Simulation summary

According to MACE-MPA-0 (machine-learned potential), a (001)-oriented surface of CuBa₂O₃ (Immm) (13.0 Å thick film) has a surface formation energy of 0.4 J/m2.
At the DFT (LDA) level, a (010)-oriented surface of MnP-type palladium monogermanide (5.3 Å thick film) (remark: doubtful: it includes the strain energy of another functional's geometry) shows a surface formation energy of 1.4 J/m2.
At the PET-OMat-S (machine-learned potential) level, a (10-10)-oriented surface of ZnCo (P6₃/mmc) (4.5 Å thick film) shows a surface formation energy of 1.1 J/m2.
According to DFT (PBE), the (0001) surface of hexagonal Na3Sb (P63/mmc) (4.8 Å film) has a surface formation energy of 0.3 J/m2.
According to DFT (PBEsol), a (010)-oriented surface of Ta₂O₅ (tantalum pentoxide) (Pmmn) (13.0 Å thick film) has a surface formation energy of 0.7 J/m2.
According to SevenNet-l3i5 (machine-learned potential), a (11-20)-oriented surface of wurtzite gallium phosphide (P6₃mc) (3.8 Å thick film) has a surface formation energy of 0.5 J/m2. Measurements on GaP (zinc-blende, F-43m) find a surface energy of 1.9 J/m² ((110) face).
At the PBE+D3 level, the (111) surface of Cu (Fm-3m) (4.2 Å film) (remark: doubtful: it includes the strain energy of another functional's geometry) shows a surface formation energy of 2.0 J/m2. In experiments on Cu (Fm-3m), the mean surface energy is 1.725 J/m² (crystal-vapour).
At the DFT (LDA) level, the (11-20) surface of MoP (P-6m2) (8.0 Å film) (remark: doubtful: it includes the strain energy of another functional's geometry) shows a surface formation energy of 2.8 J/m2.
At the DFT (PBE) level, the (111) surface of W (Im-3m) (7.4 Å film) shows a surface formation energy of 3.7 J/m2. In experiments on W (Im-3m), the mean surface energy is 2.9 J/m².
At the DFT (PBE) level, a (10-10)-oriented surface of LiNa₂F₃ (P-3m1) (5.5 Å thick film) shows a surface formation energy of 0.5 J/m2.
According to r2SCAN+rVV10, a (11-20)-oriented surface of ordered Zn₀.₅Hg₀.₅Te (R3m) (9.1 Å thick film) (remark: doubtful: it includes the strain energy of another functional's geometry) has a surface formation energy of 0.3 J/m2.
At the DFT (PBE) level, a (110)-oriented surface of Rb₄HCl₃ (P4/mmm) (6.5 Å thick film) (remark: doubtful: it includes the strain energy of another functional's geometry) shows a surface formation energy of 0.1 J/m2.